Formula & Symmetry & System & Method & Remark & Surface energy [J/m2] \\
\hline
Ag$_2$ZrTeO$_6$ & R-3, no. 148 & (21-31)-oriented surface & r2SCAN & - & 1.13 \\
Be$_2$Sn$_2$As$_3$P & C2, no. 5 & (20-1)-oriented surface & r2SCAN & - & 0.91 \\
Ca3RhC4 & C2/m & (310) surface & r2SCAN & - & 0.98 \\
K3BrCl2 & Immm & (010) surface & r2SCAN+rVV10 & - & 0.29 \\
luzonite-type In$_3$GaAs$_4$ & P-43m, no. 215 & (210)-oriented surface & r2SCAN+rVV10 & - & 0.92 \\
SrY$_2$O$_4$ & Cmcm, no. 63 & (131)-oriented surface & r2SCAN & - & 1.13 \\
Cd$_4$ZnS$_5$ & Cmc2$_1$, no. 36 & (110)-oriented surface & r2SCAN & - & 0.45 \\
Fe$_2$MoAl & Fm-3m, no. 225 & (111)-oriented surface & r2SCAN & - & 2.65 \\
HfFeAl & Cmcm, no. 63 & (011)-oriented surface & r2SCAN & - & 2.31 \\
Tl5Hg2Te5 & C2/m & (101) surface & r2SCAN+rVV10 & - & 0.29 \\
stannite-type Cu$_2$MgSnSe$_4$ & - & (001)-oriented surface & r2SCAN & - & 0.28 \\
NaRh$_6$As$_4$ & P-6m2, no. 187 & (30-31)-oriented surface & r2SCAN & - & 1.35 \\
3R-CuRhO$_2$ & - & (10-11)-oriented surface & r2SCAN+U & - & 1.69 \\
V$_5$GaC$_2$ & Immm, no. 71 & (010)-oriented surface & r2SCAN & - & 2.79 \\
CeRh$_2$Si & Cmcm, no. 63 & (170)-oriented surface & r2SCAN & - & 1.52 \\
Fe8Zn & I4/mmm & (100) surface & r2SCAN & - & 2.20 \\
Sr14Nb6O29 & P1 & (001) surface & r2SCAN+rVV10 & - & 1.06 \\
Ca$_4$Te$_3$S & R3m, no. 160 & (11-23)-oriented surface & r2SCAN & - & 0.39 \\
La$_3$GaO & Pm-3m, no. 221 & (110)-oriented surface & r2SCAN+rVV10 & - & 1.15 \\
Bi$_2$Ru$_2$O$_7$ pyrochlore & - & (211)-oriented surface & PBEsol & - & 1.18 \\
CaZn2 & Imma & (010) surface & r2SCAN & - & 0.97 \\
Hf$_2$RuAl$_3$ & P6$_3$/mmc, no. 194 & (10-10)-oriented surface & PBEsol & - & 1.86 \\
Ge3Si13 & P1 & (110) surface & r2SCAN & may be polar & 1.57 \\
W3Mo4 & I4/mmm & (001) surface & r2SCAN & - & 3.54 \\